Computed values

| crystal | space group | system | theory | result |
|---|---|---|---|---|
| hexagonal SmCdGa | #189 | p-type conduction | HSE06 | max. power factor/τ (T = 300 K) 2.7 ×10¹⁰ W/(m K² s); max. power factor/τ (T = 600 K) 5.5 ×10¹⁰ W/(m K² s); max. power factor/τ (T = 900 K) 6.2 ×10¹⁰ W/(m K² s) |
| monoclinic BaB2S4 | #9 | mobile electrons | HSE06 + SOC | Seebeck coefficient α for a doping density of 1e+18/cm³ at 600 K -645 μV/K; Seebeck coefficient α for a doping density of 1e+19/cm³ at 600 K -447 μV/K; Seebeck coefficient α for a doping density of 1e+20/cm³ at 600 K -250 μV/K; Seebeck coefficient α for a doping density of 1e+21/cm³ at 600 K -71 μV/K |